Calculated properties

Within HSE06 on r²SCAN geometries, a Ga atom (bonded to 4 O; 2.91 Å from the defect) at an O vacancy (charge 0; the missing O was bonded to 2 In and 1 Ga; nearest metals In at 1.7 Å, In at 1.8 Å, Ga at 2.2 Å, Ga at 2.9 Å and In at 3.4 Å) in InGaZnO4 in a low-density amorphous state at 5.24 g/cm³ (remark: such values missed their lab check; a learned potential made the glass; the sign means little, as η is near 1) is found to have a NQCC C_Q for Ga-71 of 11.4 MHz.